First-principles data

MACE-MPA-0 (machine-learned potential) gives Co6ZrSi6 (P6/mmm) a lowest optical phonon at the zone centre (negative if imaginary) of -46.03 cm⁻¹. PET-MAD-S 1.6 (machine-learned potential) gives PtHg2 (P4/mmm) (-3% uniaxial strain along [110]) a lowest optical phonon at the zone centre (negative if imaginary) of 52.59 cm⁻¹. PET-MAD-S 1.6 (machine-learned potential) predicts that InSi2SbO8 (I-4m2) has a lowest optical phonon at the zone centre (negative if imaginary) of 127.9 cm⁻¹. PBEsol gives t-HfO2 (biaxially strained by -3% in the (001) plane) a lowest optical phonon at the zone centre (negative if imaginary) of 117.6 cm⁻¹ and a mean electronic relative permittivity of 5.135. Experiment gives unstrained HfO2 (phase not stated) an electronic permittivity of 4 (refractive index squared). MACE-MPA-0 (machine-learned potential) predicts that Ge3S2Se (Immm) has a lowest optical phonon at the zone centre (negative if imaginary) of -91.73 cm⁻¹. r2SCAN predicts that orthorhombic tridymite (SiO2) (C222_1) has a lowest optical phonon at the zone centre (negative if imaginary) of 51.06 cm⁻¹. MACE-MPA-0+D3(BJ) (machine-learned potential) gives wurtzite GaSb (P6_3mc) (-1.5% uniaxial deformation along [0001]) a lowest optical phonon at the zone centre (negative if imaginary) of 44.31 cm⁻¹. PBEsol predicts that ordered GaAs0.5Sb0.5 (P3m1) has a lowest optical phonon at the zone centre (negative if imaginary) of 40.49 cm⁻¹. PET-OMAD-S (machine-learned potential) predicts that ordered Ga0.5Al0.5Sb (P-4m2) (biaxially strained by -1% in the (001) plane) has a lowest optical phonon at the zone centre (negative if imaginary) of 60.16 cm⁻¹. SevenNet-l3i5+D3(BJ) (machine-learned potential) gives Ga4PAs2Sb (Amm2) a lowest optical phonon at the zone centre (negative if imaginary) of 55.68 cm⁻¹. BLYP gives Pd2Si (Fm-3m) a lowest optical phonon at the zone centre (negative if imaginary) of 154.6 cm⁻¹. PET-OMat-S (machine-learned potential) predicts that AgNaB2Te4 (I422) has a lowest optical phonon at the zone centre (negative if imaginary) of -51.22 cm⁻¹. SevenNet-l3i5 (machine-learned potential) gives Co3Ta3Ge2Si (P-6) a lowest optical phonon at the zone centre (negative if imaginary) of 73.31 cm⁻¹. PBEsol gives InAl2AsP2 (Cm) a lowest optical phonon at the zone centre (negative if imaginary) of 77.43 cm⁻¹, a mean electronic relative permittivity of 9.597 and a long-wavelength refractive index (mean over directions) of 3.098. PET-OMat-S (machine-learned potential) predicts that Al2CuCo (P4/mmm) has a lowest optical phonon at the zone centre (negative if imaginary) of 148.4 cm⁻¹. PET-MAD-S 1.6 (machine-learned potential) predicts that ordered Ga0.75Al0.25N (P3m1) (ε_biax = +3% in the (0001) plane, all other strains zero) has a lowest optical phonon at the zone centre (negative if imaginary) of 111.6 cm⁻¹.